DFT results

According to r2SCAN+rVV10 on rev-vdW-DF2 geometries, an ordered monolayer of the carboxylic acid C9H18O2 (R-COOH → RCOO* + H*, R = octyl, H* on a surface anion) on clean anatase TiO2(101) surface (remark: not checked against measurements; a small difference, which magnifies errors; at one density or more, protons moved, so the layer isn't quite the equation's product) has a differential reaction energy per molecule from 2.58 to 3.45 molecules/nm² (negative = favorable) of -1.8 eV and a differential reaction energy per molecule from 3.45 to 5.17 molecules/nm² (negative = favorable) of -1.8 eV.

At the rev-vdW-DF2 level, an ordered monolayer of the alcohol C18H38O (R-OH → RO* + H*, R = octadecyl, H* on a surface anion) on α-Al2O3 (surface orientation (0001), no adsorbates) (remark: not checked against measurements; a small difference, which magnifies errors) shows a differential reaction energy per molecule from 2.56 to 3.41 molecules/nm² (negative = favorable) of -3.2 eV and a differential reaction energy per molecule from 3.41 to 5.11 molecules/nm² (negative = favorable) of -2.6 eV.

At the rev-vdW-DF2//r2SCAN+rVV10 level, an inhibitor layer of pivalic acid (bound by tBuCOOH → C5H9O2* + ½ H2) on TiN (100), bare (1.78 nm² periodic slab model) (remark: r2SCAN+rVV10 missed its lab check on layers' densities and losses; its electronic state is in doubt) shows a coverage-dependent reaction energy per added molecule (0 to 0.6 molecules per nm²) of -2.32 eV, a coverage-dependent reaction energy per added molecule (0.6 to 1.1 molecules per nm²) of -2.37 eV, a coverage-dependent reaction energy per added molecule (1.1 to 1.7 molecules per nm²) of -2.42 eV, a coverage-dependent reaction energy per added molecule (1.7 to 2.2 molecules per nm²) of -2.47 eV, a coverage-dependent reaction energy per added molecule (2.2 to 2.8 molecules per nm²) of -2.52 eV and a coverage-dependent reaction energy per added molecule (2.8 to 3.4 molecules per nm²) of -1.86 eV.

At the HSE06-D3(BJ)//r2SCAN+rVV10 level, an inhibitor layer of bis(dimethylamino)dimethylsilane (bound by SiMe2(NMe2)2 + H* → SiC4H12N* + C2H7N) on methyl-terminated amorphous SiO2 with residual OH (2.8 Si-CH3 and 1.4 OH per nm²), a model of SiOCH (1.45 nm² periodic slab model) (remark: r2SCAN+rVV10 missed its lab check on layers' densities and losses; another form might fill its gaps; one patch of a glass that a learned potential made; the slab may have a lower form) shows a coverage-dependent reaction energy per added molecule (0 to 0.7 molecules per nm²) of -1.21 eV and a coverage-dependent reaction energy per added molecule (0.7 to 1.4 molecules per nm²) of 0.22 eV.

At the optB88-vdW on rev-vdW-DF2 geometries level, an ordered monolayer of the carboxylic acid C5H10O2 (R-COOH → RCOO* + H*, R = butyl, H* on a surface anion) on pristine (001) facet of monoclinic-phase WO3 (remark: not checked against measurements; a small difference, which magnifies errors; at one density or more, protons moved, so the layer isn't quite the equation's product) shows a differential reaction energy per molecule from 1.84 to 3.69 molecules/nm² (negative = favorable) of -1.7 eV.

At the rev-vdW-DF2//r2SCAN+rVV10 level, an inhibitor layer of aniline (bound by aniline + OH* → C6H6N* + H2O) on (0001) facet of wurtzite-type ZnO bearing 5.6 bridging hydroxyl (OH) groups per square nanometer (1.44 nm² periodic slab model) (remark: r2SCAN+rVV10 missed its lab check on layers' densities and losses) shows a coverage-dependent reaction energy per added molecule (0 to 0.7 molecules per nm²) of -0.02 eV, a coverage-dependent reaction energy per added molecule (0.7 to 1.4 molecules per nm²) of -0.03 eV, a coverage-dependent reaction energy per added molecule (1.4 to 2.1 molecules per nm²) of -0.11 eV, a coverage-dependent reaction energy per added molecule (2.1 to 2.8 molecules per nm²) of -0.26 eV, a coverage-dependent reaction energy per added molecule (2.8 to 3.5 molecules per nm²) of 0.36 eV and a coverage-dependent reaction energy per added molecule (3.5 to 4.2 molecules per nm²) of 0.25 eV.

According to rev-vdW-DF2, an ordered monolayer of the phosphonic acid C11H25O3P (R-PO(OH)2 → RPO3H* + ½ H2, R = undecyl) on bare Cu(100) (remark: not checked against measurements; a small difference, which magnifies errors) has a differential reaction energy per molecule from 3.94 to 4.51 molecules/nm² (negative = favorable) of -3.6 eV.

At the r2SCAN+rVV10 on rev-vdW-DF2 geometries level, an ordered monolayer of the thiol C11H24OS (R-SH → RS* + ½ H2, R = 11-hydroxyundecyl) on pristine (0001) facet of Ru (remark: not checked against measurements; a small difference, which magnifies errors) shows a differential reaction energy per molecule from 3.97 to 4.54 molecules/nm² (negative = favorable) of -3.2 eV and a differential reaction energy per molecule from 4.54 to 5.29 molecules/nm² (negative = favorable) of -2.5 eV.

According to r2SCAN+rVV10, an inhibitor layer of isopropanol (bound by iPrOH → C3H7O* + ½ H2) on clean (110) surface of molybdenum (1.54 nm² periodic slab model) (remark: this method missed its lab check on layers' densities and losses; the full layer's count is a toss-up) has a coverage-dependent reaction energy per added molecule (3.3 to 3.9 molecules per nm²) of -1.63 eV and a coverage-dependent reaction energy per added molecule (3.9 to 4.6 molecules per nm²) of -0.82 eV.

At the HSE06-D3(BJ)//r2SCAN+rVV10 level, an inhibitor layer of benzotriazole (bound by benzotriazole + OH* → C6H4N3* + H2O) on a-HfO2 slab with 6.7 surface OH per nm² (1.19 nm² periodic slab model) (remark: r2SCAN+rVV10 missed its lab check on layers' densities and losses; one patch of a glass that a learned potential made) shows a coverage-dependent reaction energy per added molecule (0 to 0.8 molecules per nm²) of -0.64 eV, a coverage-dependent reaction energy per added molecule (0.8 to 1.7 molecules per nm²) of -0.44 eV, a coverage-dependent reaction energy per added molecule (1.7 to 2.5 molecules per nm²) of -0.87 eV, a coverage-dependent reaction energy per added molecule (2.5 to 3.3 molecules per nm²) of -0.43 eV, a coverage-dependent reaction energy per added molecule (3.3 to 4.2 molecules per nm²) of -0.19 eV and a coverage-dependent reaction energy per added molecule (4.2 to 5 molecules per nm²) of 0.93 eV.

According to rev-vdW-DF2, an ordered monolayer of the thiol C4H10S (R-SH → RS* + ½ H2, R = butyl) on pristine (110) facet of W (remark: not checked against measurements; a small difference, which magnifies errors) has a differential reaction energy per molecule from 3.54 to 4.04 molecules/nm² (negative = favorable) of -2.5 eV and a differential reaction energy per molecule from 4.04 to 4.72 molecules/nm² (negative = favorable) of -2.5 eV.

At the r2SCAN+rVV10 level, an inhibitor layer of acetylacetone (enol) (bound by Hacac + H* → C5H7O2* + H2) on Si(100)-(2×1), with one H on each dimer atom (1.18 nm² cell) (remark: this method missed its lab check on layers' densities and losses; this layer may not form) shows a coverage-dependent reaction energy per added molecule (0 to 0.8 molecules per nm²) of -0.38 eV, a coverage-dependent reaction energy per added molecule (0.8 to 1.7 molecules per nm²) of -0.36 eV, a coverage-dependent reaction energy per added molecule (1.7 to 2.5 molecules per nm²) of -0.31 eV, a coverage-dependent reaction energy per added molecule (2.5 to 3.4 molecules per nm²) of -0.24 eV and a coverage-dependent reaction energy per added molecule (3.4 to 4.2 molecules per nm²) of 0.64 eV.

At the rev-vdW-DF2//r2SCAN+rVV10 level, an inhibitor layer of aniline (bound by aniline → C6H6N* + H*) on pristine NiSi(010) in the Pnma setting, where b is the smallest lattice parameter (1.13 nm² periodic slab model) (remark: r2SCAN+rVV10 missed its lab check on layers' densities and losses; the slab has a lower form) shows a coverage-dependent reaction energy per added molecule (0 to 0.9 molecules per nm²) of -1.78 eV, a coverage-dependent reaction energy per added molecule (0.9 to 1.8 molecules per nm²) of -1.53 eV, a coverage-dependent reaction energy per added molecule (1.8 to 2.7 molecules per nm²) of -1.04 eV and a coverage-dependent reaction energy per added molecule (2.7 to 3.5 molecules per nm²) of -0.79 eV.

At the rev-vdW-DF2//r2SCAN+rVV10 level, an inhibitor layer of ethanethiol (bound by EtSH + NH2* → C2H5S* + NH3) on a-Si3N4 with 4.3 NH2/nm² and 4.3 NH/nm² (1.16 nm² periodic slab model) (remark: r2SCAN+rVV10 missed its lab check on layers' densities and losses; one patch of a glass that a learned potential made; the slab has a lower form; this layer may not form) shows a coverage-dependent reaction energy per added molecule (0 to 0.9 molecules per nm²) of -0.34 eV, a coverage-dependent reaction energy per added molecule (0.9 to 1.7 molecules per nm²) of -0.20 eV, a coverage-dependent reaction energy per added molecule (1.7 to 2.6 molecules per nm²) of -0.20 eV, a coverage-dependent reaction energy per added molecule (2.6 to 3.4 molecules per nm²) of -0.13 eV and a coverage-dependent reaction energy per added molecule (3.4 to 4.3 molecules per nm²) of 0.46 eV.

According to r2SCAN+rVV10 on rev-vdW-DF2 geometries, an ordered monolayer of the amine C6H7N (R-NH2 → RNH2*, R = phenyl) on bare Cu2O(111) (remark: not checked against measurements; a non-stoichiometric surface may be more stable; a small difference, which magnifies errors; at one density or more, not every molecule is bonded to the surface; at one density or more, includes a rearrangement of the surface) has a differential reaction energy per molecule from 3.23 to 4.84 molecules/nm² (negative = favorable) of -0.6 eV.

According to optB88-vdW on rev-vdW-DF2 geometries, an ordered monolayer of the thiol C2H6S (R-SH → RS* + ½ H2, R = ethyl) on bare Co(0001) (remark: not checked against measurements; a small difference, which magnifies errors) has a differential reaction energy per molecule from 3.81 to 4.76 molecules/nm² (negative = favorable) of -1.8 eV and a differential reaction energy per molecule from 4.76 to 5.44 molecules/nm² (negative = favorable) of -1.5 eV.